Computed values

Crystal	Symmetry	System	Method	Remark	Result
H<sub>3</sub>PO<sub>4</sub> attack on a Sn(OH)<sub>3</sub>-OSn(OH)<sub>3</sub> cluster representing SnO<sub>2</sub> with Sn–O bond rupture in aqueous medium	-	6 further explicit waters, etchant at 1 mol/L, a path on which the metal first binds the new group	PBE0-D3(BJ)/SMD//B3LYP-D4	this method missed its lab check; the change with temperature is unreliable; the metal has fewer neighbors than in many solids, so may react far more easily than its film; the metal may hold too few waters; ωB97M-V's barriers on metals are below measured ones; forms with a further bridge, which can be much lower, were left out	common logarithm of the transition-state theory (TST) rate per bond per second in 1 molar etchant at 80 °C 3.2; common logarithm of the transition-state theory (TST) rate per bond per second in 1 molar etchant at 160 °C 5.1
bare anatase TiO2(101)	-	surface Ti atom (bonded to 5 O and H; 0.9 Å below the adsorbate-free surface's top heavy atom) beside intact adsorbed trisilylamine, coverage 0.86 per nm²	PBEsol ΔSCF on r²SCAN+rVV10 geometries	its lab check passed, but had no case like this; at best metastable, as a reacted form is lower; less sure, as electrons probably drifted into a level that the hole pulls down; less sure for a transition metal in a compound	Ti 2p3/2 binding energy shift relative to the substrate peak -0.16 eV
Rh(EtCp)(chd) adsorbed on Rh(100)	-	chd: 1,3-cyclohexadiene	detailed balance with unit sticking on rev-vdW-DF2	this method missed its lab check on binding energies	common logarithm of the desorption rate coefficient k<sub>des</sub> in s⁻¹ at 200 °C -2.5; common logarithm of the desorption rate coefficient k<sub>des</sub> in s⁻¹ at 300 °C 1.0; common logarithm of the desorption rate coefficient k<sub>des</sub> in s⁻¹ at 400 °C 3.4
otherwise hydrogen-covered germanium (001)-(2×1) surface	-	reaction CH3* + H* → CH4(g) (recombinative desorption) at the two atoms of one dimer (Ge-CH3 and Sn-H), 2.56 nm² cell	transition-state theory on HSE06-D3(BJ)//r²SCAN+rVV10	r2SCAN+rVV10 missed its lab check on barriers; the surface rearranged as it relaxed	log k (base 10, s⁻¹), 300 °C -4.7; log k (base 10, s⁻¹), 400 °C -2.0; log k (base 10, s⁻¹), 500 °C 0.0
an O vacancy near the interface of HfO2 on GaN(0001)	-	3.3 Å into the amorphous HfO2 from interface 1, the Ga face, (0001), of GaN against HfO2, at a site bonded to 4 Hf	DFT-HSE06	one site in one model; a metastable level; not converged with the cell's size; this method missed its lab check; includes rebonding	optical (vertical) defect level for charge +1 → 0, referenced to the valence band edge of GaN 3.92 eV; reorganisation energy released in charge state 0 after vertical charge transition from +1 1.03 eV; optical (vertical) defect level for charge 0 → +1, referenced to the valence band edge of GaN 1.72 eV; reorganisation energy released in charge state +1 after vertical charge transition from 0 1.17 eV; configuration coordinate displacement ΔQ for the +1/0 transition 6.0 amu^½ Å
an O vacancy near the interface of GeO2 on Ge(111)	-	3.6 Å into the amorphous GeO2 from interface 1, at a site bonded to 2 Ge	DFT-HSE06	one site in one model; one charge is only metastable; this method missed its lab check	(0/-2) charge transition level above the a-GeO<sub>2</sub> VBM 4.80 eV; energy from the 0/-2 transition level up to the amorphous GeO<sub>2</sub> CBM 0.39 eV; defect level (-1/-2) above E<sub>V</sub> of germanium 1.19 eV; thermodynamic transition level (-1/-2), energy below the conduction band minimum of Ge -0.53 eV; (-1/-2) charge transition level above the a-GeO<sub>2</sub> VBM 4.60 eV; energy from the -1/-2 transition level up to the amorphous GeO<sub>2</sub> CBM 0.59 eV
clean (-111) surface of monoclinic HfO<sub>2</sub>	-	recoil ejection of O from the surface, kick 50° from the outward normal at a random open azimuth to the O atom, which has 2 O-Hf bonds to the surface and is outermost, 1.31 nm² cell at 0 K, one trajectory after a recoil of 16.11 eV	r²SCAN molecular dynamics	-	restoring force on O at 5.99 fs 4.92 eV/Å; restoring force on O at 13.85 fs 2.33 eV/Å; restoring force on O at 22.92 fs 1.28 eV/Å; restoring force on O at 33.45 fs 1.02 eV/Å; restoring force on O at 45.4 fs 0.85 eV/Å; restoring force on O at 59.94 fs 0.36 eV/Å
bare amorphous InGaZnO4	-	band of the symmetric C-H stretch of CH3 bonded to Al (the lower in wavenumber of 2 such; one mode per cell) at the reacting site before the step AlMe2* → AlMe* + Me* (earlier: AlMe3 monomer dissociates at its bond to Me), 1.2 nm² cell	rev-vdW-DF2	such values missed their lab check in r2SCAN+rVV10; one small patch, and a learned potential made the glass	wave number (harmonic) 2874 cm⁻¹
B1 MgO	-	diffusion of interstitial Mn, path: the lowest for long-range travel, charge +2	DFT-PBEsol	a rival form or path lies close; not checked against measurements	volume of migration, defined as +∂E<sub>m</sub>/∂p 0.4 Å³
the reaction WF6* → WF5* + F* on Si-terminated tetragonal WSi2(112) precovered with 3.2 N(CH3)2 per nm²	-	1.24 nm² cell	rev-vdW-DF2	this method missed its lab check on clean surfaces' barriers	E<sub>TS</sub> − E<sub>IS</sub>, with the adsorbed reactant as initial state 0.29 eV
free-standing rutile (P42/mnm) GeO<sub>2</sub>(101) slab with 6 cation layers	-	2×1 cell, with 1 × (3 O replaced by 2 N) on each face per 46 Å² cell	r²SCAN+rVV10	not checked against measurements	relative change in interlayer spacing from the bulk value for cation layers 1 and 2 (layer 1 at the surface, mean of the two faces) -2.0 %; relative change in interlayer spacing from the bulk value for cation layers 2 and 3 (layer 1 at the surface, mean of the two faces) -0.2 %; relative change in interlayer spacing from the bulk value for cation layers 3 and 4 (layer 1 at the surface, mean of the two faces) 0.4 %
clean β-Ga<sub>2</sub>O<sub>3</sub>(010) slab	-	ordered monolayer of the phosphonic acid C18H39O3P (R-PO(OH)2 → RPO3H* + H*, R = octadecyl, H* on a surface anion), 4.37 molecules per nm², 3 per cell	rev-vdW-DF2	protons moved, so the layer isn't quite the equation's product	N<sub>gauche</sub> in the tails 0 per cell; average number of bonds between adsorbate and surface, N<sub>b</sub> 1.67 per molecule; average distance from the adsorbate's O to the surface Ga atoms it is bonded to 1.98 Å
monoclinic ZrO2	P21/c	La on Zr's site next to Ti on Zr's site, charge -2, spin 1/2, about C1 symmetry, nucleus: O with 2 Zr at 2.03 to 2.06 Å and 1 Ti at 2.10 Å, 2.1 Å from the atom with the most spin	DD-PBE0 on HSE06 geometries	-	isotropic hyperfine parameter a for ¹⁷O 2.21 MHz; ¹⁷O dipolar hyperfine coupling T (A∥ = a<sub>iso</sub> + 2T) -1.54 MHz; nuclear quadrupole coupling constant of ¹⁷O -0.48 MHz; site spin magnetisation (Voronoi-cell integration) 0.011 electrons
RhAl	Pm-3m	Pd on Rh's site, rich limits set by the pure elements or spontaneous vacancies, ignoring other compounds	RPBE on r²SCAN geometries	not checked against measurements	dissolution energy of Pd from bulk Pd (Rh-rich) 0.50 eV; dissolution energy of Pd from bulk Pd (Al-rich) -1.08 eV
interstitial Ir atom in organosilicate glass (SiCOH) with a single methyl group per Si	-	charge +2, Fermi level at mid-gap, mean over cells' lowest sites	HSE06 on r²SCAN geometries	not checked against measurements; the glass is a bond-switching model	solution energy relative to a free Ir atom 1.05 eV
wurtzite GaN	#186	defect pair of B substituting for Ga and Ca substituting for Ga, charge 0, Cs symmetry, local vibrational mode: the 3rd highest of 9, mostly of atoms other than the defect's B	PBEsol at r²SCAN's lattice	-	wave number within the harmonic approximation 809 cm⁻¹
Al	#225	I interstitial, I takes a site of Al and pushes that atom out, under 1 bar of I2, if no compound forms	DFT-r2SCAN	not checked against measurements; the small cell strains the interstitial, raising its energy	log10 of the iodine solubility (atoms per host atom) at 100 °C -92.3; log10 of the iodine solubility (atoms per host atom) at 400 °C -52.6; log10 of the iodine solubility (atoms per host atom) at 800 °C -34.2
InF<sub>3</sub> (01-12) surface	-	ligand transfer F* + SiCl3(CH3) → Cl* + SiFCl2(CH3), which hands Cl to a top In atom (originally bonded to 6 F), 1.17 nm² cell	r²SCAN+rVV10	this method missed its lab check on barriers; a more strongly bound state lies off this path	effective barrier including desorption, defined as the largest rise from any state to a later state 0.35 eV
a-InGaZnO (In:Ga:Zn = 2:1:3)	-	O atom (bonded to 1 In, 1 Ga and 1 Zn; 2.84 Å from the defect) at interstitial H (charge -1; as a hydroxyl; nearest metals Zn at 2.4 Å, Ga at 2.4 Å, Zn at 2.4 Å, Zn at 2.7 Å and Ga at 3.1 Å)	HSE06 on r²SCAN geometries	such values missed their lab check; a learned potential made the glass; it may ionize in a larger cell; metals trap two of the electrons, and in HSE06 such forms are almost never as stable as charge +1	oxygen-17 quadrupolar coupling C_Q 5.35 MHz
aqueous cleavage of the Si-C bond of SiH-CH2 at a corner of the cage Si4(CH2)6, whose other corners bear H (a cluster model of SiC) by water	-	3 further explicit waters, in pure water, associative path	ωB97M-V/C-PCM//B3LYP-D4	this method missed its lab check; in ωB97M-V/SMD it lies below a neighboring minimum, so is no barrier from that side	G(TS1) − ΣG(isolated reactants) at 25 °C (Si–O bond formation and 2 H transfers) 195.4 kJ/mol
Si<sub>2</sub>Cl<sub>6</sub>* on tetragonal MoSi<sub>2</sub>(110) (Mo/Si termination)	-	-	rev-vdW-DF2	-	shortest Cl-Mo distance (adsorbate Cl, surface Mo) 2.58 Å; shortest Si-Mo distance (adsorbate Si, surface Mo) 2.58 Å; shortest Si_ads–Si_surf distance 2.91 Å; longest Cl–Si bond in the adsorbed species 2.44 Å; length of the Si–Si bond in the adsorbed state 2.40 Å
Zn interstitial in a-SiOCN with 11% H	-	charge 0, mean over cells	PBEsol on r²SCAN geometries	not checked against measurements; the glass is a bond-switching model; a lower path may be missing	diffusion barrier for 10 Å of travel starting at the global-minimum site 2.56 eV
the reaction Pt(CH3)2(cod)* → Pt(CH2)(CH3)(cod)* + H* on Pt(111)	-	cod: 1,5-cyclooctadiene	optB88-vdW//rev-vdW-DF2	this method puts whole depositions too far uphill; an adsorbate's ring lies on the surface, and has nearly left its metal	reaction energy with each species adsorbed separately -0.02 eV
otherwise hydrogen-covered silicon (110) face	-	band of the bend of SiH bonded to three Si (4 modes per cell) at the reacting site after the step SiH2Cl2(g) → SiH2Cl* + Cl* (at two bonded surface atoms (bare Si and bare Ge)), 1.3 nm² cell	r²SCAN+rVV10	the product may have lower forms	ω<sub>harm</sub> (intensity-weighted mean) 628 cm⁻¹; harmonic frequency of the deuterated isotopologue (D replacing H) 468 cm⁻¹